Formula  System  Theory  Remark  298 K reaction entropy at 1 bar [J/(mol K)]  ΣZPE(products) − ΣZPE(reactants) [kJ mol⁻¹]
the gas-phase abstraction Pt(MeCp)(CH3)3 + OH → Pt(cyclo[C(CH2)CHCHCHCH])(CH3)3 + H2O  -  ωB97X-D3(BJ)  -  1.1  -2.0
exchange reaction MoCl5(g) + SiH2I2(g) → MoCl4I(g) + SiH2ClI(g)  -  ωB97X-D3(BJ)  -  5.7  0.1
gas-phase oxidative addition of CH3OH to Rh(acac)(CO) to give RhH(CH3O)(acac)(CO)  acac: acetylacetonate  ωB97X-D3(BJ)  a species has a lower, rearranged form  -167.6  -2.0
the gas-phase oxidative addition Ir(C2H4)(acac) + H2 → IrH2(C2H4)(acac)  acac: acetylacetonate  ωB97X-D3(BJ)  -  -122.5  20.1